Simulation summary

Al3FeSc12 in P4/mmm, zirconium-for-scandium substitution (site 2 of 5), site fraction 1/24 | GGA-PBEsol | substitution energy E_sub: -0.08 eV
CdSeTe5Zn5 in P3m1, antimony-for-selenium substitution, site fraction 1/4 | r2SCAN+rVV10 (remark: doubtful: it includes the strain energy of another functional's geometry) | substitution energy E_sub: 2.38 eV